First-principles data

According to r2SCAN+rVV10, monoclinic VHSe in No. 11 has a λ at the reflectance dip of 660 nm and a reflectivity at the bottom of the spectral dip of 33 %.